Simulation summary

When sodium iodide (P6$_3$/mmc, #194) is calculated with r²SCAN+rVV10, the static k value is 5. Experimentally, NaI (NaCl type, Fm-3m) has a static permittivity of 7.28. We ran DFT-r2SCAN on Tl2ZnGeO4 (I-4) and found that its largest principal effective mass of holes is 2.03 m_0, its energy separation to the next band at the valence band maximum is 0.26 eV, its smallest vertical gap to the next band up among states near the conduction band edge is 0.95 eV and its minimum splitting between the top two valence bands near the VBM is 0.22 eV. When Na$_7$Pd$_3$As$_2$ (P$\bar{3}$m1, #164) is calculated with DFT-r2SCAN, the energy width of the hyperbolic regime is 0.58 eV, the CIELAB chroma is 11, the lightness L* is 74, the a* value is 2, the b* value is 11 and the minimum plasma energy over polarizations is 1.28 eV. We ran DFT-PBEsol on HfZnPN (R$\bar{3}$m, #166) and found that its total magnetic moment per atom is 0.0 μB per atom. We ran DFT-r2SCAN on Fe2MnSi (Fm-3m) and found that its heat of formation is -0.2 eV/atom. When K5CdP (P-6m2) is calculated with DFT-r2SCAN, the density is 1.52 g/cm³, the ΔE vs. competing phases is 72 meV/atom, the atomisation energy per atom is 1.42 eV/atom and the density of states at the Fermi level is 0.53 per eV per atom. When Sr$_2$MgAl$_2$ (Immm, #71) is calculated with DFT-r2SCAN, the V/N is 30 Å3/atom. We ran r²SCAN+rVV10 on BiSbOS2 (P21/m) and found that its electron density-of-states effective mass is 0.99 m_0, its minimum directional electron effective mass is 0.21 m_0, its electron effective mass in the heaviest direction is 41.14 m_0, its energy separation to the next conduction band at the CBM is 0.15 eV, its hole density-of-states effective mass is 0.60 m_0 and its smallest principal effective mass of holes is 0.10 m_0.